Computed values

trigonal divanadium nitride (space group P-31m), interstitial indium diffusion by DFT-r2SCAN (remark: not checked against measurements) => barrier to migration parallel to the (001) plane 2.38 eV, upper bound on the migration barrier for three-dimensional diffusion 3.26 eV, transition-state solution energy of In, highest saddle, vs. elemental bulk In 9.94 eV
cubic nickel disilicide (space group Fm-3m), interstitial rhenium diffusion by RPBE on r2SCAN geometries (remark: not checked against measurements) => migration energy for three-dimensional diffusion 4.44 eV, transition-state solution energy of Re, highest saddle, vs. elemental bulk Re 5.25 eV
rutile tin dioxide, interstitial hafnium diffusion, path: the lowest for long-range travel along one line, charge +4 by DFT-HSE06 (remark: not checked against measurements) => migration barrier 1.17 eV, volume of migration, defined as +∂E<sub>m</sub>/∂p 2.2 Å3, ∂E<sub>m</sub>/∂ε<sub>biax</sub> in the (001) plane, tensile strain positive -156 meV/%, slope of the hopping barrier versus tensile strain for uniaxial loading along [100] -33 meV/%
cubic hafnium carbide (space group Fm-3m), manganese diffusing by the vacancy mechanism, on the C sublattice, in a pair with one C vacancy by optB86b-vdW on r2SCAN geometries (remark: not checked against measurements; activation energies built on it missed their lab check) => migration energy for three-dimensional diffusion 2.49 eV, highest saddle-point energy for solute jumps, relative to the most stable solute–vacancy pair 0.33 eV